{"formula": "wurtzite AlN", "sg": "P63mc", "case": "C on N's site next to Mg on Al's site, charge 0, spin 1, about Cs symmetry, nucleus: N with 4 Al at 1.88 to 1.90 Å, 2.97 Å from the atom with the most spin, mean of 2 alike", "xc": "PBEsol on HSE06 geometries", "remark": "the ground state is unsure; the sign means little, as η is near 1", "¹⁴N NQCC [MHz]": 0.27}